Task: estimate the kinetic Monte Carlo on BEEF-vdW (Quantum ESPRESSO) result for oxygen on Rh(111), after 30 L of O2 at 600 K.
Answer: O* coverage 0.46 ML

Task: estimate the HSE06 + SOC result for P for Si in plane 4 (site 7, with 4 Si as neighbours) at a contact of amorphous Ti0.50Si0.50 on Si, wide sample 5.
Answer: E_seg relative to the bulk -0.505 eV and shift in the Schottky barrier for electrons -0.521 eV

Q: What does PET-MAD (a learned potential) give for Sb hopping along Si¹⁺-O-Si²⁺ at a thick rough Si(001)/SiO2 interface, model C (across 14: Si-O-Si 136°) at -1.4% strain?
A: The formation energy (reference: atom in c-Si) is 2.51 eV and the migration energy is 0.73 eV.

Task: estimate the r2SCAN (our DFT code, relaxing) result for a Σ17(410) boundary in Cu with C inserted in cavity 2 and S substituted for the small-volume Cu atom.
Answer: segregation energy per point defect -1.01 eV, grain boundary energy per unit area -0.219 J/m2, excess volume V_ex 1.01 angstrom and area-specific resistance (ASR) 0.6512 fΩ m²

Q: What does r2SCAN (VASP, relaxed) give for sample 11 of the Si₀.₅Ge₀.₅/amorphous Ti₀.₅₀(Si,Ge)0.50 junction with P in place of Si at film site 1 (neighboring atoms: 2 Ge and 2 Si)?
A: The E_seg relative to the bulk is -1.02 eV, the shift in the Schottky barrier for electrons is -0.112 eV and the dopant-induced volume change ΔV is -1.15 Å³.

Q: What does r2SCAN (CP2K, on a learned potential's structure) give for C diffusion via CH₂–Si⁴⁺–CH₂ (CH₂ on O sites) around site 29 in Si(110)/SiO₂ interface model D (∠Si–O–Si = 158° and 144°)?
A: The hop reaction energy (E_FS − E_IS) is -0.246 eV and the migration energy is 3.60 eV.

Task: estimate the PET-MAD (a learned potential) result for Si hopping along Si⁰-C(for Si³⁺)-O at a Si(110)/SiO2 interface, model A (entry 8: Si-Si 2.34 Å, Si-O-Si 134°).
Answer: hop reaction energy (E_FS − E_IS) -2.13 eV and migration energy 0.416 eV

Task: estimate the PET-MAD (a learned potential, unrelaxed) result for P for Si in plane 2 (site 2, with 1 Zr and 4 Si as neighbours) at a contact of amorphous Zr0.50Si0.50 on Si, sample 2.
Answer: E_seg relative to the bulk -0.189 eV

Q: What does r2SCAN (VASP) give for O₂ on adsorbate-free Pt(111)?
A: The activation energy for O₂ dissociation is 0.00 eV, the O₂ dissociative chemisorption energy is -2.33 eV and the work function of the surface before the arrival of O₂ is 5.79 eV.

Q: What does PET-MAD (a learned potential) give for a Σ5(310) CSL boundary in Ir decorated with Cl at interstice no. 1?
A: The segregation energy per point defect is -1.03 eV and the excess volume V_ex is 1.24 angstrom.

Q: What does PET-MAD (a learned potential) give for a Σ5 twist (100) grain boundary in Cu, second form, with S for its tight atom?
A: The segregation energy per point defect is -0.599 eV, the grain boundary energy per unit area is 0.755 J/m2 and the excess volume V_ex is 0.848 angstrom.

Q: What does PET-MAD (a learned potential) give for the tungsten (110) surface with adsorbed O from an O₂ exposure of 30 × 10⁻⁶ Torr·s at 200 K?
A: The adsorption energy of the last-adsorbed oxygen atoms is -4.33 eV and the mean E_ad of atomic oxygen is -4.73 eV.

Task: estimate the LDA (SIESTA, on a learned potential's structure, basis: double-ζ polarised, reach ang: 12, transmission mesh ang: 140) result for a Σ7(123) grain boundary in W with O in hole 1 and Si for its roomy atom.
Answer: area-specific resistance (ASR) 1.445 fΩ m²

Task: estimate the r2SCAN (our DFT code) result for O₂ on a Rh monolayer on Ru(0001) with 1/2 ML of preadsorbed O.
Answer: activation energy for O₂ dissociation 0.32 eV, O₂ dissociative chemisorption energy -1.69 eV and work function of the surface before the arrival of O₂ 6.00 eV

Task: estimate the PET-MAD (a learned potential) result for the ruthenium (0001) surface with adsorbed O from an O₂ exposure of 4 × 10⁻⁶ Torr·s at 400 K.
Answer: adsorption energy of the last-adsorbed oxygen atoms -2.78 eV and mean E_ad of atomic oxygen -3.42 eV

Q: What does PET-MAD (a learned potential, grain ang: 18, relaxed ang: 14) give for a Σ13(510) grain boundary in Mo with S in hole 1?
A: The segregation energy per point defect is -2.85 eV, the grain boundary energy per unit area is -0.133 J/m2 and the excess volume V_ex is 0.466 angstrom.

Task: estimate the the mean of r2SCAN and BEEF-vdW result for O-covered Al(111).
Answer: E_ad of O at 1/4 ML coverage -4.46 eV, differential E_ad of O (θ from 1/4 to 1/2 ML) -4.79 eV, differential adsorption energy of oxygen on going from 1/2 to 1 monolayer -5.11 eV, adsorbate-induced work function change at 1/4 ML -0.068 eV, perpendicular O vibrational frequency at 1/4 ML 373 cm-1 and energy change ΔE for reversing the order of the top two layers beneath an oxygen adlayer 0.00 eV per atom

Task: estimate the PET-MAD (a learned potential) result for carbon migrating across the O–Si(IV)–O unit around site 3 in SiO₂ glass (model A, 119° and 126° Si–O–Si bridges).
Answer: formation energy (reference: atom in c-Si) 3.88 eV and hop reaction energy (E_FS − E_IS) -0.444 eV

Q: What does r2SCAN (our DFT code, four layers) give for O/Re/Ir/Re(0001) at -1% strain?
A: The E_ad of O at 1/4 ML coverage is -3.71 eV and the perpendicular O vibrational frequency at 1/4 ML is 537 cm-1.

Task: estimate the a tunnelling model on HSE06 + SOC result for the As-for-Si substitution in layer 1 of wide a-Ti₀.₅₀Si₀.₅₀/Si interface sample 1 (site 4, NN: 3 Ti + 3 Si).
Answer: log₁₀ of the contact resistance-area product in Ω·cm² -9.29

Q: What does PET-MAD (a learned potential) give for Si migration along the O–Sn–O pathway (Sn substituted for Si⁴⁺) at the Si(110)/SiO₂ interface (model B, around site 9, Si–O–Si angles of 130° and 122°)?
A: The formation energy (reference: atom in c-Si) is 2.05 eV and the hop reaction energy (E_FS − E_IS) is -1.75 eV.

Q: What does a tunnelling model on r2SCAN (VASP, unrelaxed) give for an amorphous Ti₀.₅₀Si₀.₅₀ contact on Si (wide sample 2) with S in place of the Si atom at site 1 in the film (adjacent to 2 Ti and 4 Si)?
A: The log₁₀ of the contact resistance-area product in Ω·cm² is -9.35.

Q: What does PET-MAD (a learned potential) give for atomic oxygen on the Li monolayer supported on Au/Ag(111) at a strain of +2%?
A: The E_ad of O at 1/4 ML coverage is -4.68 eV, the differential E_ad of O (θ from 1/4 to 1/2 ML) is -3.17 eV, the differential adsorption energy of oxygen on going from 1/2 to 1 monolayer is -1.90 eV and the perpendicular O vibrational frequency at 1/4 ML is 320 cm-1.

Q: What does r2SCAN (VASP, relaxed) give for a-Ti₀.₅₀Ge₀.₅₀/Ge (contact sample 1, dopant: Ga_Ge, plane 2, site 2, NN: 4 Ge)?
A: The E_seg relative to the bulk is -0.0708 eV, the shift in the Schottky barrier for electrons is 0.278 eV and the dopant-induced volume change ΔV is -0.652 Å³.